Computed values

When GeSi2C2Sn in I-4m2 is calculated with r2SCAN, the lattice constant a is 3.494 Å, the lattice constant c is 15.18 Å, the D$_{calc}$ is 4.868 g/cm³ and the average distance from each atom to its closest neighbor is 2.084 Å.
When Nb2VC in P63/mmc is calculated with r2SCAN, the total magnetic moment per atom is 0.51 μB per atom.
We ran HSE06 on V$_{2}$Ti$_{4}$C$_{3}$N$_{3}$ in P3m1 and found that its density of electronic states g(E) within roughly 0.4 eV on either side of the Fermi level is 0.310 states/eV per atom, its spin polarisation of the electronic states near the Fermi level is 30.08 % and its maximum local spin moment is 0.767 μB.
When 6H-zinc monosulfide (biaxially strained by -2% in the (10-10) plane) is calculated with Stillinger-Weber (force field), the strain energy per atom is 5.704 meV per atom and the mean in-plane stress σ$_{∥}$ (positive = tensile) is -2.530 GPa.
We ran PBEsol on Ru2AlB2 in Cmmm and found that its E$_{f}$ is -0.38 eV per atom.
When Ti$_{3}$HfCN$_{3}$ in P4/mmm is calculated with PBEsol+DMFT, the maximum long-time d-shell magnetic moment in the paramagnetic phase is 0.140 μB, the maximum short-time (τ = 0) d-shell moment is 1.458 μB and the mass enhancement m*/m is 1.173.
When La$_{4}$ZrN$_{5}$ in I4/m is calculated with PBEsol, the lowest optical-branch frequency at the BZ center (negative for an imaginary mode) is -208.9 1/cm.
When AgH$_{4}$C$_{2}$N$_{3}$Se$_{2}$ in P2$_{1}$/c is calculated with SevenNet-0+D3(BJ) (machine-learned potential), the G$_{H}$ is 5.02 GPa, the Young's modulus E in the Hill approximation is 13.77 GPa and the ν (Hill average) is 0.372.